Simulation summary

Compound, Case, Theory, Remark, Result
otherwise H-covered Si(110), "band of the Si-H stretch of SiH bonded to three Si (3 modes per cell) at the reacting site after the step SiHCl3(g) → SiHCl2* + Cl* (at two bonded surface atoms (bare Si and bare Si)), 1.3 nm² cell", PBEsol, the product may have lower forms, mean internuclear distance r of the bonds taking part in the stretch 1.504 Å
amorphous SiO2 with a surface OH density of 4.1 nm⁻², "band of the C-H stretch of CH2 bonded to C and N (the lower in wavenumber of 2 such; one mode per cell) at the reacting site before the step O-H* + O-Hf(NEtMe)3* → (O)2Hf(NEtMe)2* + HNEtMe (earlier: Hf(NEtMe)4 binds at O-H and loses NEtMe as HNEtMe), lateral cell size 1.5 nm²", r2SCAN+rVV10, "one small patch, and a learned potential made the glass", mean internuclear distance r of the bonds taking part in the stretch 1.103 Å; Cartesian harmonic force constant k coupling the two atoms along their bond 27.0 eV/Å²
hydroxylated monoclinic HfO2(-111) with terminal and bridging OH densities of 2.3 and 2.3 nm⁻² respectively, "band of the antisymmetric Hf-O stretch of O bonded to three Hf (mixed with the skeletal bend at Hf bonded to Cl and six O; one mode per cell) at the reacting site after the step O-H* + HfCl4 → O-HfCl3* + HCl, lateral cell size 1.3 nm²", r2SCAN+rVV10, the product may have lower forms, mean internuclear distance r of the bonds taking part in the stretch 2.020 Å; Cartesian harmonic force constant k coupling the two atoms along their bond 9.9 eV/Å²; participation of the named motion in the band 40 %
saturated GaN(10-10) with one Ga–NH2 bond per topmost Ga and one N–H bond per topmost N, "band of the antisymmetric Ga-N stretch of NH bonded to three Ga (mixed with the skeletal bend at NH bonded to three Ga; skeletal bend at Ga bonded to four N; 11 modes per cell), lateral cell size 1.0 nm²", PBEsol, -, mean internuclear distance r of the bonds taking part in the stretch 1.949 Å
clean AlN(10-10), "band of the Al-N stretch of NH bonded to Al and N (mixed with the skeletal bend at NH2 bonded to Al and N; one mode per cell) at the reacting site after the step N2H4(g) → N2H3* + H* (at two bonded surface atoms (bare Al and bare N)), lateral cell size 1.2 nm²", PBEsol, the product may have lower forms, mean internuclear distance r of the bonds taking part in the stretch 1.890 Å
(0001) face of beta-Si3N4 carrying 6.0 NH2 sites and 6.0 NH sites per nm², "band of the Si-N stretch of NH bonded to Hf and Si (mixed with the motion of the slab's own bonds; one mode per cell) at the reacting site after the step N-H* + HfCp(NMe2)3 → N-Hf(C5H5)(NMe2)2* + HNMe2, lateral cell size 1.5 nm²", rev-vdW-DF2, the product may have lower forms, mean internuclear distance r of the bonds taking part in the stretch 1.742 Å
hydroxyl-covered (0001) face of alpha-Al2O3 with 15.3 bridged OH groups/nm², "band of the C-H stretch of CH bonded to two C (the higher in wavenumber of 2 such; one mode per cell) at the reacting site after the step O-H* + Hf(MeCp)2Me(OMe) → O-Hf(MeCp)2(OMe)* + CH4, lateral cell size 1.4 nm²", rev-vdW-DF2, the product may have lower forms, mean internuclear distance r of the bonds taking part in the stretch 1.089 Å
pristine Ru(0001), "band of the Mo-F stretch of F bonded to Mo and Ru (mixed with the skeletal bend at Ru bonded to F, Mo and 9 Ru; one mode per cell) at the reacting site after the step MoF6 → MoF5* + F*, lateral cell size 1.0 nm²", rev-vdW-DF2, the product may have lower forms, mean internuclear distance r of the bonds taking part in the stretch 1.990 Å